Relaxed structures from a DFT study of these cases, among others:
- the reaction 1/2 F2(g) → F(surface) on initially bare GaAs(110), after adsorbing 1.5 F per nm²
- the reaction F(g) → F(surface) on initially bare GaAs(110), after adsorbing 1.5 F per nm²
- the reaction HF(g) → F(surface) + 1/2 H2(g) on initially bare GaAs(110), after adsorbing 1.5 F per nm²
- the removal of one surface atom as GaF(g) on initially bare GaAs(110), after adsorbing 1.5 F per nm²
- the removal of one surface atom as Ga(g) on bare GaAs(110)
- the reaction 1/2 F2(g) → F(surface) on initially bare GaAs(110), after adsorbing 3.0 F per nm²
- the reaction F(g) → F(surface) on initially bare GaAs(110), after adsorbing 3.0 F per nm²
- the reaction HF(g) → F(surface) + 1/2 H2(g) on initially bare GaAs(110), after adsorbing 3.0 F per nm²

They can include metastable forms and reference structures, such as a clean host or a free molecule. Learned potentials proposed many of the starting structures, and made any amorphous part.

The surface at one coverage (As30F24Ga30), relaxed in r2SCAN+rVV10 with the first 24 atoms held:
84
Lattice="11.9803 0 0 0 11.2952 0 0 0 28" pbc="T T F"
As 1.997 1.584 2
As 5.99 1.583 2.001
As 9.984 1.584 2
As 1.997 7.231 2
As 5.99 7.231 2
As 9.984 7.231 2
Ga 0 0.397 2.671
Ga 3.993 0.396 2.671
Ga 7.987 0.396 2.671
Ga 0 6.044 2.671
Ga 3.993 6.044 2.671
Ga 7.987 6.044 2.671
Ga 1.996 2.787 4.159
Ga 5.99 2.787 4.159
Ga 9.984 2.787 4.159
As 0 4.211 4.239
As 3.993 4.21 4.239
As 7.987 4.21 4.239
Ga 1.997 8.434 4.158
Ga 5.99 8.434 4.159
Ga 9.984 8.434 4.158
As 0 9.858 4.238
As 3.993 9.858 4.238
As 7.987 9.858 4.238
Ga 8.006 0.001 6.222
As 2.001 1.395 6.213
As 5.992 1.417 6.186
As 10.012 1.403 6.164
As 1.989 7.049 6.2
As 6 7.093 6.228
As 9.964 7.065 6.232
Ga 7.971 5.623 6.282
Ga 11.961 5.639 6.256
Ga 4.002 5.663 6.25
Ga 0.017 11.256 6.265
Ga 4 11.266 6.25
Ga 5.871 2.777 8.222
Ga 9.97 2.791 8.159
Ga 6.022 8.554 8.219
As 3.947 9.842 8.236
As 11.977 9.79 8.228
As 8.041 9.938 8.236
Ga 1.92 2.694 8.286
As 3.89 4.246 8.255
As 7.947 4.161 8.296
As 11.953 4.237 8.274
Ga 1.981 8.334 8.272
Ga 9.967 8.368 8.318
F 5.5 1.189 9.225
F 9.869 1.273 9.296
F 0.605 1.496 9.273
F 3.045 1.703 9.548
F 6.137 7.304 9.519
Ga 8.197 0.291 9.999
Ga 3.936 0.111 10.076
Ga 0.355 11.144 10.177
F 7.661 1.931 10.376
As 3.756 5.489 10.416
As 11.953 5.505 10.392
As 1.858 7.098 10.377
As 10.044 7.077 10.397
As 8.228 5.368 10.474
F 2.112 10.991 10.827
F 9.345 4.126 11.066
F 2.778 4.188 11.124
F 6.805 10.788 11.072
F 9.406 10.806 11.192
F 4.487 9.806 11.323
F 11.73 9.717 11.47
F 11.6 0.836 11.608
F 4.565 0.904 11.664
Ga 5.56 10.761 12.51
Ga 10.698 10.772 12.649
F 2.136 9.209 13.323
F 6.753 9.491 13.323
F 9.492 9.5 13.417
F 6.766 0.589 13.475
F 9.448 0.599 13.551
As 2.209 10.842 13.801
F 4.248 10.671 13.861
F 0.044 10.77 13.925
Ga 8.092 10.639 14.059
F 2.208 10.555 15.474
F 8.04 10.525 15.774

The surface at one coverage (As30F30Ga30, net moment 0.2 μB), relaxed in r2SCAN+rVV10 with the first 24 atoms held:
90
Lattice="11.9803 0 0 0 11.2952 0 0 0 28" pbc="T T F"
As 1.997 1.584 2
As 5.99 1.583 2.001
As 9.984 1.584 2
As 1.997 7.231 2
As 5.99 7.231 2
As 9.984 7.231 2
Ga 0 0.397 2.671
Ga 3.993 0.396 2.671
Ga 7.987 0.396 2.671
Ga 0 6.044 2.671
Ga 3.993 6.044 2.671
Ga 7.987 6.044 2.671
Ga 1.996 2.787 4.159
Ga 5.99 2.787 4.159
Ga 9.984 2.787 4.159
As 0 4.211 4.239
As 3.993 4.21 4.239
As 7.987 4.21 4.239
Ga 1.997 8.434 4.158
Ga 5.99 8.434 4.159
Ga 9.984 8.434 4.158
As 0 9.858 4.238
As 3.993 9.858 4.238
As 7.987 9.858 4.238
As 1.973 1.385 6.213
As 6 1.352 6.172
As 9.99 1.362 6.18
Ga 11.972 5.63 6.24
As 2.005 7.03 6.199
As 5.992 6.983 6.199
As 9.981 7.054 6.231
Ga 3.994 5.538 6.335
Ga 8.011 5.55 6.322
Ga 0.002 11.233 6.26
Ga 3.981 11.237 6.271
Ga 7.985 11.202 6.295
As 3.978 9.659 8.116
As 3.995 3.866 8.164
As 8.036 3.938 8.174
As 11.973 4.103 8.154
As 7.97 9.602 8.165
As 11.957 9.754 8.212
As 10.093 2.512 8.33
As 5.914 8.147 8.345
As 1.994 8.221 8.342
As 6.098 2.434 8.35
As 1.838 2.484 8.4
As 10.026 8.182 8.425
F 4.02 1.108 9.391
F 7.95 6.652 9.4
F 3.904 6.674 10.114
F 8.308 1.023 10.172
F 5.976 10.628 10.305
Ga 4.02 10.848 10.35
F 5.971 4.858 10.449
Ga 7.971 5.124 10.407
F 0.19 6.821 10.379
F 2.06 10.956 10.421
F 1.956 4.747 10.479
Ga 3.952 4.722 10.479
F 10.016 5.17 10.53
Ga 7.958 10.391 10.521
Ga 0.078 10.73 10.545
Ga 11.94 4.866 10.555
F 9.824 10.15 10.693
F 6.132 1.952 11.12
F 11.707 3.044 11.095
F 7.544 8.699 11.291
F 3.851 9.176 11.257
F 3.892 3.06 11.395
F 0.45 9.119 11.426
F 8.199 3.539 11.467
Ga 11.517 1.34 11.949
Ga 7.895 1.744 11.907
Ga 4.249 7.374 11.853
F 7.691 6.098 12.001
F 4.231 0.385 12.062
F 4.04 5.452 12.21
Ga 0.531 7.347 12.172
F 7.707 11.175 12.23
F 0.213 5.451 12.323
F 9.696 1.645 12.438
F 2.378 7.398 12.373
Ga 6.584 7.578 12.486
Ga 4.953 2.032 12.578
F 0.342 1.64 13.45
F 6.777 2.073 13.372
F 11.619 7.79 13.574
F 7.227 8.013 14.03
F 4.204 2.451 14.065
